Computed values

Compound, Space group, System, Functional, Directionally averaged tensile surface stress [N/m]
fcc La, Fm-3m, "(111) surface, ending in La over La", r²SCAN, 0.6